DFT results

| compound | case | theory | remark | ΔE of reaction with adsorbates at infinite separation [eV] |
|---|---|---|---|---|
| the reaction SiHCl3* → SiHCl2* + Cl* on Ni/Si-terminated NiSi(111) precovered with 1.9 acac per nm² | 1.54 nm² cell, acac: acetylacetonate | RPBE//rev-vdW-DF2 | not checked against measurements | -0.85 |